## (-111) surface of monoclinic ZrO2, bare at first, then loaded with 0.8 HF per nm², 1.33 nm² cell
r2SCAN+rVV10 results
number of back bonds broken in the simulation cell: 0.0

## hydroxylated α-Al2O3(0001), with 15.3 bridging OH per nm², ordered monolayer of the silanetriol C12H12O3Si (O-H* + R-Si(OH)3 → O-Si(OH)2R* + H2O, R = biphenyl-4-yl), 3.41 molecules per nm², 2 per cell
rev-vdW-DF2 results
remark: this kind of calculation missed its lab check; such tilts were far too large; the silanes aren't cross-linked
average tail tilt angle from the surface normal: 35.5 degrees

## cubic SrTiO3 in Pm-3m, As on Ti's site, in the growth that favours it most, with chemical potentials relative to the elements of 0 eV for As and -5.67 eV for Ti
r2SCAN with HSE06 band edges results
remark: not checked against measurements
E_form at the VBM (q = +1): -1.71 eV
formation energy with the Fermi level at midgap: -0.04 eV

## pristine NiAl (110) facet, F atom (bonded to Mo; F-Mo 1.87 Å) of intact adsorbed MoF6, coverage 1.08 per nm²
r2SCAN on r2SCAN+rVV10 geometries results
remark: partly dissociated, with a bond stretched by over 18%
ground-state Bader charge of F: -0.56 e
Bader atomic charge q(F) in the core-hole final state, hole charge counted: 0.02 e
gain in QTAIM electron population of the adsorbate due to the core hole (exaggerates the charge transfer): 0.81